- Al2GaLa2Ge in P-6m2: LDA near-Fermi-level density of states (DOS, window half-width ≈ 0.2 eV) 0.456 states/eV per atom
- NbReSe2Te2 in P3m1: r²SCAN+rVV10 (remark: doubtful: two programs disagree under rVV10) near-Fermi-level density of states (DOS, window half-width ≈ 0.2 eV) 0.515 states/eV per atom, largest local spin magnetic moment μ_spin 0.647 μB
- Al3CoRe2 in P4/mmm: HISS near-Fermi-level density of states (DOS, window half-width ≈ 0.2 eV) 0.558 states/eV per atom, elastic tensor component C11 180.9 GPa, elastic tensor component C12 306.4 GPa, elastic tensor component C13 209.1 GPa, elastic tensor component C33 316.5 GPa, elastic tensor component C44 132.3 GPa
- TaFeF6 in Fm-3m, uniaxial strain ∥ [001]: +1%: TM near-Fermi-level density of states (DOS, window half-width ≈ 0.2 eV) 0.574 states/eV per atom, spin polarisation in the vicinity of the Fermi level -100 %, largest local spin magnetic moment μ_spin 3.445 μB
- Ir2MoTi3 in Cmmm, +0.5% (001) biaxial strain: r2SCAN near-Fermi-level density of states (DOS, window half-width ≈ 0.2 eV) 0.347 states/eV per atom, E_strain 0.781 meV/atom, average in-plane normal stress (+ tensile, − compressive) 1.928 GPa
- SiRu2O6 in P-31m: HSEsol near-Fermi-level density of states (DOS, window half-width ≈ 0.2 eV) 0.283 states/eV per atom, spin polarisation in the vicinity of the Fermi level 76.84 %, largest local spin magnetic moment μ_spin 0.769 μB
- SnZn2In in Fm-3m: r2SCAN near-Fermi-level density of states (DOS, window half-width ≈ 0.2 eV) 0.416 states/eV per atom, intraband plasma frequency ωp (isotropic average) 10.56 eV, ρ × λ (directional average) 7.036 10⁻¹⁶ Ω m²
- Ti6O in P-31m, ε = +2% along [11-20], all other strain components zero: HSE06 near-Fermi-level density of states (DOS, window half-width ≈ 0.2 eV) 0.464 states/eV per atom, E_strain 4.807 meV/atom, uniaxial stress (tension positive) 4.996 GPa
- Cs2NaCdF6 in Fm-3m, +1.2% biaxial strain in the (001) plane: rSCAN near-Fermi-level density of states (DOS, window half-width ≈ 0.2 eV) 0.873 states/eV per atom
- AlMoMnW in F-43m: HSE06 near-Fermi-level density of states (DOS, window half-width ≈ 0.2 eV) 0.365 states/eV per atom, spin polarisation in the vicinity of the Fermi level 32.23 %, Hill-averaged shear modulus GH 75.36 GPa, VRH-averaged elastic modulus E 199.7 GPa, elastic tensor component C11 232.6 GPa, elastic tensor component C12 168.5 GPa
- Pd5Rh in P4/mmm, -2% (100) biaxial strain: r²SCAN+D3(BJ)-ATM near-Fermi-level density of states (DOS, window half-width ≈ 0.2 eV) 1.820 states/eV per atom, E_strain 10.11 meV/atom, average in-plane normal stress (+ tensile, − compressive) -5.457 GPa
- GeSiC in P3m1, at 3 GPa: HSE06 near-Fermi-level density of states (DOS, window half-width ≈ 0.2 eV) 0.145 states/eV per atom
- InTi3Si2 in P4/mmm: rSCAN near-Fermi-level density of states (DOS, window half-width ≈ 0.2 eV) 0.584 states/eV per atom
- RuIrCuAl3 in P2/m: PBEsol+SOC near-Fermi-level density of states (DOS, window half-width ≈ 0.2 eV) 0.414 states/eV per atom
- InGa3N3As in Cm, +2% biaxial strain in the (010) plane: r2SCAN near-Fermi-level density of states (DOS, window half-width ≈ 0.2 eV) 0.068 states/eV per atom, E_strain 9.579 meV/atom, average in-plane normal stress (+ tensile, − compressive) 4.995 GPa
- Zn2PtLa in R3m: rMS-RPBEl near-Fermi-level density of states (DOS, window half-width ≈ 0.2 eV) 0.599 states/eV per atom, ⟨vF⟩ 4.571 10⁵ m/s